Calculated properties

r²SCAN + T-matrix and Boltzmann transport predicts that gallium replacing carbon in 4H-silicon carbide in No. 186 (4H polytype, hexagonal carbon site, q = +2, 3 unpaired spins, without phonon-carrier scattering, defect density 1e20 cm⁻³) (remark: this method missed its lab check on dopants that give free carriers; the defect's scattering is probably a little low; leaves out scattering by the defect's spin or reorientation) has a mean phonon-defect scattering rate (2 THz) of 0.84 ns⁻¹, a mean phonon-defect scattering rate (3 THz) of 9.8 ns⁻¹, a mean phonon-defect scattering rate (4 THz) of 420 ns⁻¹, a mean phonon-defect scattering rate (6 THz) of 59 ns⁻¹, a mean phonon-defect scattering rate (8 THz) of 110 ns⁻¹ and a mean phonon-defect scattering rate (12 THz) of 120 ns⁻¹.
PBEsol (partly with r²SCAN force constants) + T-matrix and Boltzmann transport predicts that gold replacing indium in indium gallium zinc oxide in No. 160 (ordered model, q = +2, n_def = 1×10²⁰ cm⁻³, without phonon-carrier scattering) (remark: the same calculation in r2SCAN missed its lab check on dopants that give free carriers; the defect's scattering is probably a little low; the change in the bonds probably reaches beyond the atoms calculated; the real, disordered material conducts heat much less well) has a mean phonon-defect scattering rate (0.5 THz) of 0.037 ns⁻¹, a mean phonon-defect scattering rate (1 THz) of 0.52 ns⁻¹, a mean phonon-defect scattering rate (1.5 THz) of 2.8 ns⁻¹, a mean phonon-defect scattering rate (2 THz) of 16 ns⁻¹, a mean phonon-defect scattering rate (3 THz) of 46 ns⁻¹ and a mean phonon-defect scattering rate (4 THz) of 79 ns⁻¹.
r²SCAN + T-matrix and Boltzmann transport predicts that bismuth replacing aluminum in wurtzite aluminum nitride (neutral point defects, number density 1·10²⁰ cm⁻³) (remark: this method missed its lab check) has a mean phonon-defect scattering rate (2 THz) of 110 ns⁻¹, a mean phonon-defect scattering rate (3 THz) of 170 ns⁻¹, a mean phonon-defect scattering rate (4 THz) of 74 ns⁻¹, a mean phonon-defect scattering rate (6 THz) of 89 ns⁻¹, a mean phonon-defect scattering rate (8 THz) of 130 ns⁻¹ and a mean phonon-defect scattering rate (12 THz) of 120 ns⁻¹.
HSE06 (partly with r²SCAN force constants) + T-matrix and Boltzmann transport predicts that interstitial H in beta-Ga2O3 in C2/m (charge +1, no free-carrier scattering, 1e20 defects/cm³) (remark: the same calculation in r2SCAN missed its lab check on dopants that give free carriers; the defect's scattering is probably a little low; the longest shear waves are probably too slow) has a mean phonon-defect scattering rate (1 THz) of 0.066 ns⁻¹.